Molybdenum replacing tantalum in TiTaIr2 (space group P4/mmm) (on 1 of 8 sublattice sites) was studied in rMS-RPBEl (remark: doubtful: it includes the strain energy of another functional's geometry), where its substitutional energy equals 0.66 eV.
W substituting for Mo in TiMoAlN (space group P63mc) (1 in 8) was studied in r2SCAN+D3(BJ)-ATM+SOC, where its substitutional energy equals 0.43 eV.
Within rev-vdW-DF2, C substituting for N (5-fold site) in Mg3N2 (space group P63/mmc) (1 in 28) (remark: doubtful: it includes the strain energy of another functional's geometry) is found to have a substitutional energy of 4.55 eV.
Within r2SCAN+D3(BJ)+SOC, cadmium replacing aluminum in Nb5Al (space group C2/m) (on 1 of 4 sublattice sites) is found to have a substitutional energy of 1.20 eV.
Bromine replacing tellurium in ordered W0.25Mo0.75Se1.5Te0.5 (space group Pmm2) (on 1 of 4 sublattice sites) was studied in DFT (LDA) (remark: doubtful: it includes the strain energy of another functional's geometry), where its substitutional energy equals 0.09 eV.
Silver replacing cadmium in RaCd2Sb2 (space group P-3m1) (on 1 of 12 sublattice sites) was studied in DFT-r2SCAN, where its substitutional energy equals 0.82 eV.
Within DFT-r2SCAN, Mn substituting for Ni (site 1 of 2) in CsNiF3 (space group R3m) (1 in 6) is found to have a substitutional energy of -1.66 eV.
Within DFT-HSE06, Cd substituting for In (site 7 of 7) in In7AsSb6 (space group Cm) (1 in 21) (remark: doubtful: it includes the strain energy of another functional's geometry) is found to have a substitutional energy of 0.81 eV.